Simulation summary

According to r2SCAN+rVV10, a Si atom (bonded to 4 W of the surface) of reacted SiH2 (split into Si (on W) and 2 × H (on W)) on pristine W(110) (coverage 0.88 per nm²) (remark: other products may be lower) has a shortest bond length Si-W (to the surface) of 2.43 Å, a longest bond length Si-W (to the surface) of 2.91 Å and a height above the adsorbate-free surface's top heavy atom of 1.8 Å.